FeCoPt (11-20) (P3m1, No. 156), 4.0 Å thick film; EAM (force field); surface energy: 2.61 J/m2
nickel(II) oxide (101) (P4_2/mmc, No. 131), 9.7 Å thick film; rigid-ion Morse (force field); surface energy: 0.91 J/m2
lanthanum yttrium oxide (11-20) (P3m1, No. 156), 3.8 Å thick film; PBE; electron affinity: 1.51 eV
SbVSe4 (P2/m); PBE+D3(BJ); lattice constant a: 5.604 Å; lattice constant b: 3.597 Å; lattice constant c: 6.698 Å; density: 6.014 g/cm³; mean distance to the nearest neighbour: 2.538 Å; β of the conventional cell: 92.35 °